First-principles data

We ran r2SCAN on a Ga atom (bonded to 4 O; 3.80 Å from the defect) at interstitial H (charge -1; as a hydroxyl; nearest metals Ga at 2.6 Å, Zn at 2.6 Å, Zn at 2.8 Å, In at 2.9 Å and In at 3.1 Å) in amorphous InGaZnO4 (remark: such values missed their lab check; a learned potential made the glass; metals trap two of the electrons, and in HSE06 such forms are almost never as stable as charge +1) and found that its quadrupole coupling C_Q of ⁷¹Ga is -17.1 MHz and its field-gradient asymmetry η is 0.28.